First-principles data

With EV93, we obtain for HfZrTiS4Se2 (Cm) (remark: doubtful) an electron effective mass of 0.79 electron masses.